According to r2SCAN, FePS in #14 has an average on-site IFC (Fe) of 341 N/m, an average on-site IFC (P) of 218 N/m and an average on-site IFC (S) of 270 N/m.
According to r2SCAN, CaAl2P2 in #194 has an average on-site IFC (Ca) of 85 N/m, an average on-site IFC (Al) of 141 N/m and an average on-site IFC (P) of 150 N/m.
At the r2SCAN level, ordered Sr0.5Ca0.5F in #166 shows an average on-site IFC (Sr) of 87 N/m, an average on-site IFC (Ca) of 72 N/m and an average on-site IFC (F) of 62 N/m.
At the r2SCAN+rVV10 level, MgTe in Pmmn shows an average on-site IFC (Mg) of 78 N/m and an average on-site IFC (Te) of 90 N/m.
According to r2SCAN+rVV10, C4H6FN3Zn in I-42d has an average on-site IFC (Zn) of 170 N/m, an average on-site IFC (C) of 836 N/m, an average on-site IFC (N) of 634 N/m, an average on-site IFC (H) of 225 N/m and an average on-site IFC (F) of 103 N/m.
According to r2SCAN, CuBSe2 in #33 has an average on-site IFC (Cu) of 84 N/m, an average on-site IFC (B) of 182 N/m and an average on-site IFC (Se) of 200 N/m.
According to r2SCAN, TiAuAl in #194 has an average on-site IFC (Ti) of 114 N/m, an average on-site IFC (Au) of 130 N/m and an average on-site IFC (Al) of 124 N/m.
At the r2SCAN+rVV10 level, Ba3B2S6 in #15 shows an average on-site IFC (Ba) of 73 N/m, an average on-site IFC (B) of 286 N/m and an average on-site IFC (S) of 149 N/m.
According to r2SCAN+rVV10, C5H5BF4KNO in Pbcm has an average on-site IFC (K) of 52 N/m, an average on-site IFC (B) of 555 N/m, an average on-site IFC (C) of 781 N/m, an average on-site IFC (O) of 536 N/m, an average on-site IFC (N) of 607 N/m and an average on-site IFC (H) of 242 N/m.
According to r2SCAN, AuGeP in #5 has an average on-site IFC (Au) of 175 N/m, an average on-site IFC (Ge) of 189 N/m and an average on-site IFC (P) of 214 N/m.
At the r2SCAN level, CuAlTeS in #9 shows an average on-site IFC (Cu) of 60 N/m, an average on-site IFC (Al) of 160 N/m, an average on-site IFC (Te) of 143 N/m and an average on-site IFC (S) of 153 N/m.
According to r2SCAN, B2 TiRu in #221 has an average on-site IFC (Ti) of 183 N/m and an average on-site IFC (Ru) of 224 N/m.
According to r2SCAN, ordered Sr0.5Ca1.5Ge in #26 has an average on-site IFC (Sr) of 56 N/m, an average on-site IFC (Ca) of 64 N/m and an average on-site IFC (Ge) of 69 N/m.
According to r2SCAN, Na3TlO2 in #62 has an average on-site IFC (Na) of 57 N/m, an average on-site IFC (Tl) of 120 N/m and an average on-site IFC (O) of 96 N/m.
According to r2SCAN, BaAu2P4 in Fddd has an average on-site IFC (Ba) of 37 N/m, an average on-site IFC (Au) of 128 N/m and an average on-site IFC (P) of 189 N/m.
At the r2SCAN level, Dy3GaS6 in #36 shows an average on-site IFC (Dy) of 133 N/m, an average on-site IFC (Ga) of 182 N/m and an average on-site IFC (S) of 124 N/m.